First-principles data

According to DFT (PBEsol), BiGe$_{2}$SbTe$_{5}$ (space group Cm, No. 8) (remark: doubtful: the k-points may have missed a band edge, or a crossing of bands) has a calculated bandgap energy of 0.20 eV.

According to DFT (PBE), As$_{4}$Mo$_{5}$(110) (space group I4/m, No. 87) (6.8 Å film) (remark: doubtful: it includes the strain energy of another functional's geometry) has a surface formation energy of 1.07 J/m^2.

At the DFT (PBE) level, hafnium monosilicide (HfSi) (space group P6$_{3}$/mmc, No. 194) shows a cell length a of 3.739 Å, a unit-cell parameter c of 6.645 Å, a ρ of 8.530 g/cm^3, an average nearest-neighbor distance of 2.724 Å and a min. internuclear distance of 2.724 Å. When HfSi (Pnma) is measured, the density is 10.28 g/cm³ (X-ray).

At the DFT (r2SCAN) level, the (0001) surface of C40 NbSi2 (space group P6222) (8.8 Å film) (remark: doubtful: it includes the strain energy of another functional's geometry) shows a surface formation energy of 2.34 J/m^2.

According to DFT (PBEsol), the (100) surface of D022 NbPd3 (space group I4/mmm) (5.8 Å film) has a WF of 4.67 eV.

At the DFT (r2SCAN) level, a substitutional N impurity at the O site (6-fold site) in double perovskite strontium nickel tungstate (space group I4/m, No. 87) (8.33% N) shows a cell length a of 5.554 Å, a unit-cell parameter c of 7.838 Å, a ⟨d⟩ from the doped site to its 2 NNs of 1.887 Å and a volume change per atom of -1.513 %.

At the MACE-MPA-0 (machine-learned potential) level, CdO$_{4}$Zn$_{3}$(11$\bar{2}$0) (space group P3m1, No. 156) (8.4 Å film) shows a surface formation energy of 0.71 J/m^2.

At the DFT (PBEsol) level, CoGeRuSi (space group P4mm, No. 99) shows a cell length a of 3.119 Å, a unit-cell parameter c of 5.234 Å, a ρ of 8.501 g/cm^3, an average nearest-neighbor distance of 2.369 Å and a min. internuclear distance of 2.334 Å.

At the SevenNet-l3i5 (machine-learned potential) level, Na$_{3}$O$_{9}$Sb$_{2}$Ta (space group P$\bar{3}$m1, No. 164) shows a Debye temperature (elastic) of 618.4 K.

At the DFT (PBEsol) level, CuAu-type InMg(110) (9.3 Å film) (remark: doubtful: it includes the strain energy of another functional's geometry) shows a surface formation energy of 0.67 J/m^2.

At the DFT (PBE) level, GeO$_{4}$Si(010) (space group Pc, No. 7) (14.3 Å film) shows a VBM depth below vacuum of 8.00 eV.

According to DFT (LDA), AlAs$_{6}$B$_{2}$GaIn$_{2}$ (space group Cm, No. 8) has a volume of 20.4 Å3/atom.

According to DFT (PBE), a neutral Pb vacancy (site 2 of 3) in Pb3Sn2S4Se (space group Cm) (30-atom cell) has an average outward displacement of the defect's nearest neighbors of 0.171 Å and a displacement d$_{max}$ of the most displaced host atom of 0.287 Å.

At the DFT (PBEsol) level, a neutral Pb vacancy (next to 6 S) in Pb3Sn3S5Se (space group Cm) (36-atom cell) shows an average outward displacement of the defect's nearest neighbors of 0.093 Å and a displacement d$_{max}$ of the most displaced host atom of 0.147 Å.

According to optB88-vdW, a sheet of GeSb2Se4 (space group R3m) (1 layer) has a heat of formation of -0.24 eV per atom.

At the MACE-MPA-0 (machine-learned potential) level, WC-type molybdenum monocarbide shows a heat of formation of -0.08 eV per atom. In experiments on it, the formation enthalpy is -8.4 kJ/mol (simple hexagonal, 298 K).

According to MS2, the (11$\bar{2}$0) surface plane of manganese bismuthide (MnBi) (space group P6$_{3}$/mmc, No. 194) (6.3 Å film) has an electronic DOS in a window of about ±0.2 eV centered on the Fermi energy of 0.476 states/eV per atom, a degree of spin polarisation around E$_{F}$ of -11.81 % and a maximum spin magnetic moment on a single atom of 3.803 Bohr magnetons.

At the DFT (r2SCAN) level, Mn substituting for Ti in TiNbSiGe (space group Cm) (1 in 8) (remark: doubtful: it includes the strain energy of another functional's geometry) shows a ΔE$_{sub}$ of 1.14 eV.

At the DFT (PBE) level, GeO$_{8}$Si$_{2}$Sn (space group P1, No. 1) (remark: doubtful) shows a mean separation ⟨d⟩ between germanium and its 4 closest neighbors of 1.778 Å.

According to CHGNet 0.3.0+D3(BJ) (machine-learned potential), an atomically thin sheet of MoSe$_{4}$W (space group Pmmn, No. 59) (1 layer) has a cleavage energy E$_{cl}$ of 0.52 J/m^2.

According to PBE+D3(BJ), a substitutional Au impurity at the Pb site in La$_{2}$PbS$_{4}$ (space group I$\bar{4}$2d, No. 122) (1 in 4) (remark: doubtful: it includes the strain energy of another functional's geometry) has a ΔE$_{sub}$ of 2.64 eV.

At the DFT (PBEsol) level, BInP$_{2}$(11$\bar{2}$0) (space group R3m, No. 160) (3.6 Å film) shows a conduction band minimum below the vacuum level of 4.24 eV.

At the DFT (PBEsol) level, NbO$_{4}$Ru(100) (space group Cmmm, No. 65) (9.7 Å film) shows an average nearest-neighbor distance of 1.936 Å, a separation of the film's two opposite outermost atomic planes of 8.876 Å and a min. internuclear distance of 1.820 Å.

According to DFT (r2SCAN), the (10-10) surface of AuCu3Sn4 (space group P-3m1) (7.2 Å film) has a surface formation energy of 0.82 J/m^2.